aqueous SiF3-OSiH3 + HCl reaction (Si–O cleavage, SiO2 cluster model), associative mechanism, 3 additional explicit waters, preformed etchant complex at 1 mol/L
functional: ωB97M-V/SMD//B3LYP-D4
remark: this method missed its lab check; the change with temperature is unreliable
ΔG‡ at 80 °C (maximum rise in G from the reactants or any prior minimum): 84.9 kJ mol⁻¹
lg(k/s⁻¹) per bond from Eyring theory at 80 °C and c(preassociated etchant) = 1 mol/L: 0.3

isolated N⁰–La⁰ atom pair, lowest electronic state found, relative to the separated-atom limit
functional: scalar-relativistic MP2
remark: not checked against measurements
energy relative to the separated atoms at R = 0.5 Å: 778.8 eV
energy relative to the separated atoms at R = 0.6 Å: 442.6 eV
energy relative to the separated atoms at R = 0.7 Å: 268.3 eV
energy relative to the separated atoms at R = 0.8 Å: 167.0 eV
energy relative to the separated atoms at R = 0.9 Å: 101.8 eV
energy relative to the separated atoms at R = 1 Å: 58.99 eV

Al solute at the Σ9 (221)[1-10] STGB in fcc Ir, substitutional (Ir replaced), solute loading 4.51 atoms per nm²
functional: LAK + Landauer transport
remark: the same calculation in r2SCAN missed its lab check on pure metals' clean boundaries; may not be converged
excess specific resistance relative to the clean boundary: 0.358 fΩ m²
resistance-area product: 1.03 fΩ m²
⟨R⟩, average electron reflection probability: 66.5 %
Landauer–Büttiker conductance per unit area: 0.6445 ×10¹⁵ S/m²

amorphous SiO2 with 4.1 OH per nm², Si atom (in a molecule with no bond to the surface; bonded to N and 3 C) of intact adsorbed SiMe3(NEt2), coverage 0.69 per nm²
functional: r2SCAN on r2SCAN+rVV10 geometries
remark: one small patch, and a learned potential made the glass; the surface is metastable, as it has a lower form; at best metastable, as a reacted form is lower
atoms-in-molecules (AIM) charge on Si in the ground state: 2.84 e
Bader charge on Si in the core-hole state, including the charge of the hole: 2.09 e
change in adsorbate Bader electron population from the ground state to the core-hole state (overestimates electron transfer): 0.06

monoclinic zirconia (P2_1/c, #14), point defect Ca_Zr, spin magnetic moments of 1 and 0 μB in charge states -1 and -2, respectively
functional: DD-r2SCAN
remark: one charge is never the lowest (negative U); the host also self-traps holes; from an extrapolated curve; such barriers missed their lab check, and real ones can be far lower
classical barrier for hole capture at charge state -2 (configuration-coordinate diagram): 0.00 eV
Marcus barrier for hole capture in charge state -2: 0.00 eV

gas-phase reaction Li(hfac) + H2O → Li(OH) + Hhfac, hfac: hexafluoroacetylacetonato
functional: ωB97M(2)//PBE0-D3(BJ)
remark: not checked against measurements
ΔH_298K for the reaction: 179.0 kJ mol⁻¹

Si on Hf's site in free-standing monolayer 1T-HfS2
functional: r2SCAN+rVV10 with spin–orbit coupling
remark: such values missed their lab check
(0/2+) transition level above the valence band: -0.27 eV
(0/2+) transition level below the conduction band: 1.84 eV
absolute (+2/0) transition level (vacuum level = 0): -6.92 eV

amorphous MoO3 with 4.1 OH per nm² (a model of molybdenum's native oxide), reaction MoCl5 → MoCl4* + Cl* at a full inhibitor layer of ethanol (bound by EtOH + OH* → C2H5O* + H2O; 3.4 per nm²), less one molecule per cell,, 1.46 nm² cell, gas at 10 Pa
functional: transition-state theory on optB88-vdW//r2SCAN+rVV10
remark: not checked against measurements; from a constrained structure, not a true saddle; one patch of a glass that a learned potential made; the top may be a constrained point on the way into the layer; with estimated vibrations
base-10 logarithm of the unimolecular rate constant from the adsorbed state in s⁻¹ at 400 °C: 6.9

gas-phase reaction MoOCl4 + SiF(OH)(OSiH3)2 → MoO(OSiF(OSiH3)2)Cl3 + HCl, second reactant: a molecular model of a silanol beside a fluoride; surface modeled: silica
functional: r2SCAN-D4//ωB97X-D3(BJ)
remark: not checked against measurements
298 K reaction enthalpy: -14.8 kJ mol⁻¹

gas-phase dissociation Ta(tBu)F4⁻ → Ta(tBu)F3 + F⁻
functional: ωB97M-V//ωB97X-D3(BJ)
remark: not checked against measurements
dissociation energy (T = 0 K): 3.77 eV

gas-phase dissociative ionization e⁻ + MoCpBr → MoCp + Br⁺ + 2 e⁻
functional: PBE0-D3(BJ)//ωB97X-D3(BJ)
remark: not checked against measurements
thermodynamic threshold energy at 0 K: 16.43 eV

zb-GaN:Lu with Lu on 41.7% of cation sites, no applied stress, one SQS realization with cell contents Ga28Lu20N48
functional: GGA-PBEsol
remark: the same calculation in HSE06 missed its lab check
calculated energy band gap (counting any defect levels): 1.82 eV

reaction star-C4* → CCC* + C* on Al-terminated θ-CuAl2(001), star-C4: three bare carbon atoms around a fourth
functional: optB88-vdW//rev-vdW-DF2
remark: not checked against measurements; the surface itself rearranges
Δ_rE for separately adsorbed species: -1.08 eV

bare TiN(100) against amorphous SiO2 terminated by 4.1 OH per nm², initial uptake of tricarbonyl(trimethylenemethane)ruthenium after the inhibitor pyridine (100 Pa; a full layer wherever it stays), precursor pressure at the surface 10 Pa
functional: transition-state theory on optB88-vdW//r2SCAN+rVV10 (no better than guessing on published processes)
remark: r2SCAN+rVV10 missed its lab check on sticking probabilities; first steps on ideal surfaces, not a film's selectivity; one patch of a glass that a learned potential made; the limits are for a further step that takes 1 s or no time; the reference surface relaxed to a lower form; the slab has a lower form; this approach missed its lab check on selectivity; uptake on TiN(100) is rough
log₁₀ of uptake rate on TiN(100) over SiO2 (lower limit, 150 °C): -23.0
log₁₀ of uptake rate on TiN(100) over SiO2 (lower limit, 250 °C): -21.1
log₁₀ of uptake rate on TiN(100) over SiO2 (lower limit, 350 °C): -19.6
upper limit of log10 of the uptake rate on TiN(100) over that on SiO2 at 150 °C: -16.1
upper limit of log10 of the uptake rate on TiN(100) over that on SiO2 at 250 °C: -11.0
upper limit of log10 of the uptake rate on TiN(100) over that on SiO2 at 350 °C: -7.3

near-interfacial V_O defect containing 2 added H atoms, a-Al2O3 on a-In3GaZn2O8, at a depth of 0.4 Å in amorphous In3GaZn2O8 from interface 1
functional: r2SCAN meta-GGA
remark: one site in one model; shallow levels aren't counted; the passivant doesn't stay bonded at the defect
stable charge q between the valence and conduction band edges of a-In3GaZn2O8: 4 e

an adlayer of PhEt on Ru(0001), 1.59 nm² cell, PhEt: ethylbenzene
functional: optB88-vdW//rev-vdW-DF2
remark: not checked against measurements; a forced packing, past saturation
average adsorption energy per adsorbate at a coverage of 3.1 nm⁻² (negative if bound): -0.94 eV